DFT results

When the band of the Si-O stretch of OH bonded to Si (mixed with the motion of the slab's own bonds; bend of OH bonded to Si; the higher in wavenumber of 2 such; 3 modes per cell) at the reacting site before the step O-SiMe3* + [AlMe2(OiPr)]2 → O-Al2Me3(OiPr)2* + SiMe4 (earlier: SiMe3(NMe2) binds at O-H and loses NMe2 as HNMe2) on Q³ α-cristobalite SiO2(101) surface (4.9 SiOH nm⁻²) (A_cell = 1.6 nm²) is calculated with DFT (PBEsol) (remark: such values missed their lab check in r2SCAN+rVV10), the harmonic wavenumber (intensity-weighted mean) is 944 cm-1.